Simulation summary

With DFT-HSE06, we obtain for Br2 Cl2 Pt1 [No. 65] a computed VBM–CBM gap of 1.58 eV.
With DFT-HSE06, we obtain for F6 In1 Na2 V1 [No. 1] a computed VBM–CBM gap of 3.28 eV.
Calculations on potassium hexachlorotechnetate(IV) (K2TcCl6) [No. 225] with GW (G0W0 from r2SCAN) yield a computed VBM–CBM gap of 3.55 eV.
With DFT-HSE06, we obtain for SrCa4S5 [C2/m] a computed VBM–CBM gap of 3.41 eV.
With DFT-HSE06, we obtain for F5 Ga1 Zr1 [No. 15] a computed VBM–CBM gap of 4.56 eV.
Calculations on C24H34Cl4N2O4Ti [No. 2] with r2SCAN+rVV10 yield a computed VBM–CBM gap of 2.07 eV.
Calculations on rhodium bromide (RhBr3) [No. 163] with DFT-HSE06 yield a computed VBM–CBM gap of 2.59 eV.
With r2SCAN+rVV10, we obtain for Ac1 Pa1 S4 [No. 123] a computed VBM–CBM gap of 0.58 eV.
Calculations on RbCdClF2 [P4mm] with DFT-HSE06 yield a computed VBM–CBM gap of 5.01 eV.
Calculations on Cr1 Sb1 Te1 [No. 198] with DFT-HSE06 yield a computed VBM–CBM gap of 0.76 eV.
Calculations on C22H17P [No. 4] with DFT-HSE06 yield a computed VBM–CBM gap of 2.55 eV.
With DFT-HSE06, we obtain for Na2 P3 Si3 [No. 12] a computed VBM–CBM gap of 1.85 eV.
Calculations on As1 Ca2 P1 Pt6 [No. 59] with DFT-r2SCAN yield a computed VBM–CBM gap of 0.00 eV.
With DFT-HSE06, we obtain for BaTeSe [Cc] a computed VBM–CBM gap of 1.26 eV.
Calculations on Am1 Na3 Sb2 [No. 164] with r2SCAN+rVV10 yield a computed VBM–CBM gap of 0.00 eV.
Calculations on Cl2 Ge1 Nd2 [No. 164] with DFT-HSE06 (remark: 4f levels left out) yield a computed VBM–CBM gap of 0.41 eV.
With DFT-HSE06, we obtain for Cl1 O3 Ti1 Tm1 [No. 12] (remark: 4f levels left out) a computed VBM–CBM gap of 4.85 eV.
With DFT-HSE06, we obtain for Ag1 F6 Ir1 Ni1 [No. 163] a computed VBM–CBM gap of 3.89 eV.
With DFT-HSE06, we obtain for Br4 Li1 Pt1 [No. 14] a computed VBM–CBM gap of 1.65 eV.
Calculations on Fr1 Gd1 Te2 [No. 166] with DFT-HSE06 yield a computed VBM–CBM gap of 1.92 eV.
Calculations on K3TaO4 [I-42m] with DFT-HSE06 yield a computed VBM–CBM gap of 4.98 eV.
With DFT-HSE06, we obtain for S1 Se3 Ti2 [No. 6] a computed VBM–CBM gap of 0.00 eV.
Calculations on Cu3 Pt1 Sn4 Sr2 [No. 115] with DFT-r2SCAN yield a computed VBM–CBM gap of 0.00 eV.
Calculations on Na3MnTi2Se6 [P-1] with DFT-r2SCAN yield a computed VBM–CBM gap of 0.33 eV.